DFT results

We ran GGA-PBEsol on the band of the Hf-O stretch of OH bonded to Hf (one mode per cell) at the reacting site after the step O-Hf(C5H5)(NMe2)(OH)* + H2O → O-Hf(C5H5)(OH)2* + HNMe2 (earlier: HfCp(NMe2)3 binds at O-H and loses NMe2 as HNMe2, then H2O replaces the grafted group's NMe2 with OH, releasing HNMe2) on (101) surface of α-cristobalite SiO$_2$ with 4.9 Q³ silanols/nm² (cell area 1.6 nm²) (remark: the product may have lower forms) and found that its average length of the bonds undergoing the stretching vibration is 1.985 Å.
When the Lu$_{Hf}$-Sc$_{Hf}$ complex in monoclinic HfO$_2$ (charge -1, spin 1/2, about C1 symmetry, nucleus: Hf with 7 O at 2.03 to 2.27 Å, 3.87 Å from the atom with the most spin) is calculated with r2SCAN on HSE06 geometries (remark: this charge is never the stable one), the Voronoi atomic spin population ρ is -0.001 electrons.